Computed values

NiPd3S4 (No. 84), neutral nickel vacancy defect, 32-site supercell | HSE06 (remark: doubtful) | net spin moment of the cell 0.000 μB